We ran HSE06-D3(BJ)//r2SCAN+rVV10 with a ωB97M-V cluster correction on the etch step (*Si)3SiF + HCl(g) → (*Si)2SiClF + *SiH (HCl breaking the Si-Si back bond) on (111) surface of silicon with every outermost atom terminated by a single fluorine atom (1.15 nm² cell) (remark: not checked against measurements) and found that its initial-state adsorption energy E_ad (negative for binding) is -0.10 eV and its E(product) − E(separated reactants) is -0.16 eV.

When the band of the Si-O stretch of O bonded to Hf and Si (mixed with the motion of the slab's own bonds; one mode per cell) at the reacting site after the step HfCl4 → HfCl3* + Cl* on bare α-quartz SiO2(0001), closed by siloxane bridges (1.4 nm² cell) is calculated with rev-vdW-DF2 (remark: such values missed their lab check in r2SCAN+rVV10; the product may have lower forms), the harm. freq. is 983 cm^-1.